Computed values

formula & space group & system & theory & remark & result & observed \\
\hline
rutile VO2 & P42/mnm & - & DFT-PBEsol & - & ΔE$_f$ -2.37 eV per atom & formation enthalpy -713 kJ/mol (tetragonal) \\
SnHfO$_3$ & R$\bar{3}$, No. 148 & - & HSE06@PBE & - & theoretical bandgap 2.99 eV & - \\
Pd$_6$GeSi$_2$ & P3, No. 143 & - & DFT-PBE & - & cell length a 6.628 Å; lattice parameter c 3.501 Å & - \\
WMo3S4Se4 & P3m1 & neutral S vacancy (site 3 of 4), 36-atom cell, from the pure elements & PBE+D3(BJ) & - & formation energy 3.41 eV & - \\
LaNi$_2$Ge$_2$ (100) & I4/mmm, No. 139 & 4.2-Å-thick slab & DFT-PBEsol & - & workfunction 3.94 eV & - \\
rhombohedral Al4C3 & R-3m & (11-20) surface, 5.0 Å film & DFT-HSE06 & - & electron affinity 4.17 eV & - \\
RuCo$_5$Al$_6$ & P4/mmm, No. 123 & Ir$_\text{Co}$ defect (site 1 of 3), 1 in every 10 substituted & PET-OMat-S (machine-learned potential) & - & substitution energy -0.70 eV & - \\
HfS$_2$ & P6$_3$mc, No. 186 & neutral v$_\text{S}$ defect (site 1 of 2), supercell of 24 atoms & PBE+D3(BJ) & - & avg. 1NN radial relaxation around the defect (+ outward, − inward) 0.061 Å; largest atomic shift in the host crystal 0.061 Å & - \\
IrSbS (100) & Pmn2$_1$, No. 31 & 3.8-Å-thick slab & PET-MAD-S 1.6 (machine-learned potential) & - & γ$_{surf}$ 1.04 J/m2 & - \\
BiPd & P6$_3$/mmc, No. 194 & - & DFT-PBE & - & electronic DOS in a window of about ±0.2 eV centered on the Fermi energy 0.486 states/eV per atom; avg. Fermi velocity v$_F$ 8.364 10⁵ m/s & - \\
NbMoS4 & Cm & - & PBE+D3(BJ) & - & average spacing between adjacent layers 5.831 Å & - \\
L12 CoPd$_3$ & - & - & DFT-PBE & - & volume per atom 14.4 A^3/atom & - \\
Ta$_5$NbN$_6$ & P$\bar{6}$2m, No. 189 & - & DFT-r2SCAN & - & electronic DOS in a window of about ±0.4 eV centered on the Fermi energy 0.097 states/eV per atom & - \\
Zn$_2$SnSiO$_6$ & P2$_1$/c, No. 14 & Ga$_\text{Si}$ defect, 1 in every 4 substituted & DFT-PBEsol & - & cell length a 5.089 Å; lattice parameter b 5.157 Å; lattice parameter c 9.031 Å; average distance from the dopant site to its 6 nearest neighbors 1.958 Å; relative variation of the volume per atom 2.149 % & - \\
Cd4H5F3 & P-43m & - & DFT-PBEsol & - & m$_e$* 0.30 mₑ & - \\
α-SnSe & Pnma, No. 62 & neutral v$_\text{Sn}$ defect, Se-rich limit, 32-atom supercell & r2SCAN+rVV10 & doubtful: it includes the strain energy of another functional's geometry & formation energy 1.61 eV & - \\